BN [F-43m, no. 216], complex of B-site Si and a vacant B site (SiB–VB), charge 0, spin 1, about Cs symmetry, nucleus: B with 4 N at 1.52 to 1.58 Å, 1.52 Å from the atom with the most spin
functional: PBEsol on HSE06 geometries
isotropic ¹¹B hyperfine coupling a: -7.01 MHz
axial ¹¹B hyperfine coupling b (A∥ = a + 2b): 1.22 MHz
quadrupole coupling eQVzz/h of ¹¹B: 0.38 MHz
net spin on the atom (in its Voronoi cell): -0.001 electrons